Calculated properties

Formula; Symmetry; System; Theory; Remark; Result
rhombohedral dibismuth triselenide; No. 166; Y-on-Bi substitution (Y_Bi), sublattice concentration 1/14; r2SCAN+rVV10; -; substitution energy -4.26 eV
MnBaS2O8; No. 148; -; HSE06; -; "lattice constant a 4.966 Å; lattice constant c 22.56 Å"
Zr3S5Se; P1; Te substituting for Se, 1 in 4; TPSSh; -; "computed widest gap near the Fermi level 1.258 eV; computed gap between filled and empty levels 1.258 eV"
EuH2C2O6; No. 38; B-on-C substitution (B_C) (site 1 of 3), sublattice concentration 1/8; r2SCAN; -; substitution energy -2.10 eV
LaYAgAl; F-43m; -; r2SCAN; -; lattice constant a 7.489 Å
In3Au3Pd2; No. 157; -; vdW-DF2; -; density of states within about 0.4 eV of the Fermi level 0.379 states/eV per atom
Ru5Ta2W; No. 42; -; SG4; -; volume 14.7 Å³/atom
CrB-type YGe; -; (100) surface plane, slab thickness = 8.5 Å; PBEsol+D3(BJ); -; surface energy 2.16 J/m2
Cu3Au-type Ir3Ta; -; -; HSE06; -; density of states within about 0.4 eV of the Fermi level 0.221 states/eV per atom
Al6P5Sb; No. 5; S-on-Sb substitution (S_Sb), sublattice concentration 1/4; optB88-vdW; doubtful: it includes the strain energy of another functional's geometry; substitution energy -1.24 eV
CsClF6; No. 148; (11-20) surface plane, slab thickness = 3.9 Å; PBEsol; -; ionization energy 7.83 eV
In2CuNi2; -; (11-20) slab, ~8 Å thick, indexed on the ordered crystal's axes, outermost In replaced by Sn; PBEsol; -; density of states within about 0.2 eV of the Fermi level 0.670 states/eV per atom
NiSrBaH4; No. 63; -; HSE06; -; energy of formation -0.44 eV/atom
Nb3AsS6; No. 11; -; r2SCAN; -; volume 18.6 Å³/atom
ordered Ge0.6Si0.4; No. 119; neutral Si-site vacancy (V_Si) (site 1 of 2), 30-atom cell, Ge-rich growth conditions; HSE06; doubtful: it includes the strain energy of another functional's geometry; defect formation energy 3.41 eV
SnAg2Ca; No. 59; -; LDA (VWN); -; density of states within about 0.2 eV of the Fermi level 0.251 states/eV per atom
CdPb5S6; No. 12; -; SCAN; doubtful: it includes the strain energy of another functional's geometry; energy of formation -0.63 eV/atom
ordered In0.5Ga0.5S; No. 15; -; HSE06; -; energy of formation -0.62 eV/atom
Cd2Mn3O8; C2/m; -; r2SCAN; not the ground state; net moment 0.69 μB/atom
Pt2FeZr5; No. 55; -; HSE06; -; computed band gap 0.00 eV
Ni2CoNaO6; No. 12; N-on-O substitution (N_O) (site 1 of 2), sublattice concentration 1/30; HSE06; -; substitution energy 3.88 eV
Ru4Y3Sb; No. 12; -; r2SCAN; -; "lattice constant a 8.186 Å; lattice constant b 4.724 Å; lattice constant c 8.159 Å; density 8.851 g/cm³; mean distance to the nearest neighbour 2.780 Å; mean distance from Sb to its 8 nearest neighbours 2.845 Å"
NbZr3C2N2; No. 166; W-on-Nb substitution (W_Nb), sublattice concentration 1/4; r2SCAN+SOC; -; density of states within about 0.4 eV of the Fermi level 0.298 states/eV per atom
Bi2Ag3CuO6; No. 7; -; HSE06; -; energy of formation -0.53 eV/atom